{"compound": "trigonal S2 Se4 Sn3", "space_group": "P3m1, no. 156", "method": "PET-OMAD-S+D3(BJ) (machine-learned potential)", "remark": "doubtful: it relaxed to a cell whose proportions differ from the given one's by over 8%; without LO-TO splitting", "highest optical phonon frequency at Γ [cm⁻¹]": 309}
{"compound": "cubic ordered Sn0.5Ge2.5N4", "space_group": "F-43m, no. 216", "system": "-0.8% uniaxial strain along [001]", "method": "DFT (PBE)", "density ρ [g/cm^3]": 6.519, "average nearest-neighbor distance [angstrom]": 1.981, "minimum first-shell distance around Sn [angstrom]": 2.036, "first-shell Sn bond distance (max.) [angstrom]": 2.036, "average lateral strain [%]": 0.267}